Simulation summary

Formula & Symmetry & Case & Functional & Remark & Isotropic ¹⁷⁷Hf hyperfine coupling a [MHz] & Axial ¹⁷⁷Hf hyperfine coupling b (A∥ = a + 2b) [MHz] \\
\hline
HfO2 & Pca21 & Al on Hf's site next to a vacancy of O, charge +2, spin 1/2, on the O site with 4 Hf at a mean 2.18 Å, about C1 symmetry, nucleus: Hf with 7 O at 2.04 to 2.50 Å, 2.5 Å from the atom with the most spin & PBEsol on HSE06 geometries & the electron may be partly the host's own; the isotropic part lacks core polarization & -7.28 & 0.42 \\